Simulation summary

| formula | method | remark | result |
|---|---|---|---|
| trigonal Ag2F (01-11)/monoclinic Zn2V2O7 (110) junction | r2SCAN+rVV10 | this method failed a lab check: work of separation | work of separation 0.93 J/m^2 |
| bixbyite Ho2O3 (100)/monoclinic TiS3 (001) | r2SCAN+rVV10 with HSE06 band edges | 4f levels left out | valence band offset of Ho2O3 with respect to TiS3 -0.29 eV; conduction band offset of Ho2O3 with respect to TiS3 4.16 eV |